First-principles data

ThRuGa2 in Cmcm, #63 was studied in r2SCAN, where its magnetization M equals 0.00 μB/atom.

Rb4KF5 in I4/m, #87 was studied in r2SCAN, where its magnetization M equals 0.00 μB/atom.

Rh8Sn13Te12 in R-3, #148 was studied in r2SCAN+rVV10, where its magnetization M equals 0.00 μB/atom.

Within r2SCAN, CsZnVO4 in Pna21 is found to have a magnetization M of 0.00 μB/atom.

Pt7AuO16 in C2/m was studied in HSE06, where its magnetization M equals 0.04 μB/atom.

HoIrGa in Pnma was studied in r2SCAN (remark: 4f moments left out), where its magnetization M equals 0.00 μB/atom.

Within optB86b-vdW, TlScF6 in R-3, #148 is found to have a magnetization M of 0.00 μB/atom.

Within r2SCAN, SmPdAl in Pnma (remark: 4f moments left out) is found to have a magnetization M of 0.00 μB/atom.

TlAlF6 in P2_1/c, #14 was studied in r2SCAN+rVV10, where its magnetization M equals 0.00 μB/atom.

Within r2SCAN, KNi2Cu2Sn2 in R-3m (remark: the magnetic order is undecided) is found to have a magnetization M of 0.05 μB/atom.

CoRhO2(OH)2 in Pm, #6 was studied in r2SCAN+rVV10, where its magnetization M equals 0.00 μB/atom.

GdGaGe in P-6m2 was studied in r2SCAN, where its magnetization M equals 0.00 μB/atom.

Within r2SCAN+rVV10, Mo3Se2Br2 in P-1, #2 is found to have a magnetization M of 0.00 μB/atom.

RbBa2NbO5 in I4/mcm was studied in r2SCAN, where its magnetization M equals 0.00 μB/atom.

Within r2SCAN, chalcopyrite BeCN2 is found to have a magnetization M of 0.00 μB/atom.

Mg2HfNi2 in I4mm, #107 was studied in r2SCAN (remark: the magnetic order is undecided), where its magnetization M equals 0.03 μB/atom.